DFT results

AlSiO3 (P-31m) by HSE06 with independent particles, at long wavelengths -> zero-frequency IPA birefringence from the HSE06 band structure 0.004, HSE06 independent-particle refractive index in the long-wavelength limit 1.68
MgZn2Se3 (Cc) by HSE06 with independent particles, at long wavelengths -> zero-frequency IPA birefringence from the HSE06 band structure 0.005, HSE06 independent-particle refractive index in the long-wavelength limit 2.28
Sr2TmNbO6 (Imm2) by HSE06 with independent particles, at long wavelengths -> zero-frequency IPA birefringence from the HSE06 band structure 0.004, HSE06 independent-particle refractive index in the long-wavelength limit 1.96
KTl2MoF6 (Fm-3m) by HSE06 with independent particles, at long wavelengths -> zero-frequency IPA birefringence from the HSE06 band structure 0.000, HSE06 independent-particle refractive index in the long-wavelength limit 1.67
SrCu2SiSe4 (I222) by HSE06 with independent particles, at long wavelengths -> zero-frequency IPA birefringence from the HSE06 band structure 0.105, HSE06 independent-particle refractive index in the long-wavelength limit 2.49
NaCuO2 (C2/m) by HSE06 with independent particles, at long wavelengths -> zero-frequency IPA birefringence from the HSE06 band structure 0.829, HSE06 independent-particle refractive index in the long-wavelength limit 2.12